Simulation summary

1. VSn4S6Se4 (P3m1): LDA theoretical band gap E_g 0.0 eV
2. MnFe4Pt3 (Pmm2): r²SCAN (remark: not the ground state) theoretical band gap E_g 0.0 eV
3. InGaB2N4 (I-42m): HSE theoretical band gap E_g 3.4 eV
4. RbPH (P1): PBEsol+D3 theoretical band gap E_g 1.7 eV